Simulation summary

compound, symmetry, functional, remark, result
NaFe2F6, P1, r2SCAN+U, -, maximum local magnetic moment 4.06 μ_B; magnetization 0.10 T; energy advantage of parallel spin alignment over the best alternative arrangement -75 meV per magnetic atom
EuLiSb, P6̄m2, r2SCAN meta-GGA, -, maximum local magnetic moment 6.90 μ_B; magnetization 1.00 T; Fermi-level spin polarization magnitude 100 %; energy advantage of parallel spin alignment over the best alternative arrangement 5 meV per magnetic atom
Cr₂H₅V, P6₃/mmc, r2SCAN meta-GGA, -, maximum local magnetic moment 1.95 μ_B; magnetization 0.00 T; Fermi-level spin polarization magnitude 0.0 %; energy advantage of parallel spin alignment over the best alternative arrangement -217 meV per magnetic atom
CrO₄Sb, Cmmm, r2SCAN+U+rVV10, -, maximum local magnetic moment 2.44 μ_B; magnetization 0.00 T; energy advantage of parallel spin alignment over the best alternative arrangement -3 meV per magnetic atom
F₈NpTl₃, I4/mmm, r2SCAN meta-GGA, the magnetic order is undecided, maximum local magnetic moment 1.84 μ_B; magnetization 0.10 T; energy advantage of parallel spin alignment over the best alternative arrangement 0.0 meV per magnetic atom
BaCrS₂, P4/nmm, r2SCAN+rVV10, -, maximum local magnetic moment 3.28 μ_B; magnetization 0.00 T; energy advantage of parallel spin alignment over the best alternative arrangement -5 meV per magnetic atom
CsF₁₂Fe₃Mn, R3m, r2SCAN meta-GGA, -, maximum local magnetic moment 4.01 μ_B; magnetization 0.00 T
LaMn₃Ni₂, P6/mmm, r2SCAN meta-GGA, -, maximum local magnetic moment 3.73 μ_B; magnetization 0.00 T; Fermi-level spin polarization magnitude 0.0 %; energy advantage of parallel spin alignment over the best alternative arrangement -53 meV per magnetic atom